compound	space group	theory	result
intermetallic LiMnAuGa	#216	r²SCAN	density 9.07 g/cm3; ΔE vs. competing phases 31 meV per atom; E_coh 3.16 eV per atom; D(E_F) 0.23 per eV per atom
intermetallic PaPt₃	#194	r²SCAN	density 18.84 g/cm3; E_coh 6.95 eV per atom; D(E_F) 0.43 per eV per atom
spinel Al₂MgS₄	-	r2SCAN, on the structure from HSEsol, of the electrons alone, at long wavelengths	r2SCAN refractive index 2.257; r²SCAN-calculated refractive index anisotropy Δn 0.000
niobium cobalt phosphide (NbCoP)	#194	r²SCAN	cell volume per atom 13 Å³/atom